Crystal  Symmetry  System  Functional  Remark  Formation enthalpy [eV]
PtS2  Fd-3m  neutral S-on-Pt antisite, 24-atom cell, S-rich  TPSS  doubtful: it includes the strain energy of another functional's geometry  1.76
Mg3La4  P2/m  neutral La vacancy (14-fold site), 28-atom cell, Mg-rich  DFT-r2SCAN  doubtful: it includes the strain energy of another functional's geometry  0.80
Ti6InBi  Pm-3  neutral Bi vacancy, 32-atom cell, from the pure elements  DFT-HSE06  doubtful: it includes the strain energy of another functional's geometry  4.05
FeAs2O  Pmc21  neutral O vacancy, 32-atom cell, from the pure elements  r²SCAN+rVV10  -  3.58
tetragonal BaAl2Si2  No. 139  neutral Al vacancy (V_Al), relative to the pure elements, supercell of 25 atoms  DFT-HSE06  doubtful: it includes the strain energy of another functional's geometry  1.40
rhombohedral Hf3Ti2C2N3  No. 166  neutral Hf vacancy (V_Hf) (next to 6 N), relative to the pure elements, supercell of 40 atoms  DFT-PBEsol  -  2.99
tetragonal strontium aluminum niobate  No. 87  neutral native O interstitial (O_i), relative to the pure elements, supercell of 40 atoms  optB88-vdW  doubtful: it includes the strain energy of another functional's geometry  1.88
tetragonal MgRh2In  No. 123  neutral In vacancy (V_In), relative to the pure elements, supercell of 32 atoms  TM  doubtful: it includes the strain energy of another functional's geometry  4.47
orthorhombic Zn2SeTe  No. 25  neutral antisite Te on the Zn sublattice (Te_Zn) (next to 4 Te), relative to the pure elements, supercell of 24 atoms  DFT (LDA)  doubtful: it includes the strain energy of another functional's geometry  2.60
rhombohedral ScZn2BiO6  No. 146  neutral antisite Sc on the Zn sublattice (Sc_Zn) (site 1 of 2), relative to the pure elements, supercell of 40 atoms  r²SCAN+rVV10  -  -5.45
CuInTe2  R3m  neutral Cu interstitial, 28-atom cell, from the pure elements  DFT-PBEsol  -  0.86
rhombohedral Y8ZnP3Te4  No. 166  neutral Y vacancy (V_Y) (next to 3 P and 3 Te), relative to the pure elements, supercell of 32 atoms  DFT-r2SCAN  -  3.36
Si7C4Ge3  P1  neutral C vacancy (site 2 of 4), 28-atom cell, from the pure elements  PET-OMAD-S (machine-learned potential)  -  1.25
CsC2O2  C2/m  neutral Cs interstitial, 40-atom cell, from the pure elements  MACE-MPA-0 (machine-learned potential)  doubtful: it relaxed to a cell whose proportions differ from the given one's by over 8%  -0.39
KGeCl3  P-1  neutral Cl vacancy (2-fold site), 30-atom cell, from the pure elements  r²SCAN+D3(BJ)-ATM  doubtful: it includes the strain energy of another functional's geometry  3.21
monoclinic PbSnSSe  No. 10  neutral antisite Se on the Sn sublattice (Se_Sn) (next to 4 S and 2 Se), relative to the pure elements, supercell of 32 atoms  PET-MAD-S 1.6 (machine-learned potential)  -  2.20